Calculated properties

| Compound | System | Method | Remark | Ground-state QTAIM charge of Hf [e] | Atoms-in-molecules (AIM) charge on Hf with the core vacancy present and its charge counted [e] |
|---|---|---|---|---|---|
| non-crystalline HfO2 carrying 6.7 OH per nm² of surface | surface Hf atom (bonded to 6 O, and to F of the adsorbate; 1.8 Å below the adsorbate-free surface's top heavy atom) beside intact adsorbed TiF4, θ = 0.84 nm⁻² | r2SCAN on r2SCAN+rVV10 geometries | one small patch, and a learned potential made the glass; partly dissociated, with a bond stretched by over 18%; a bond of the surface opens | 2.68 | 2.84 |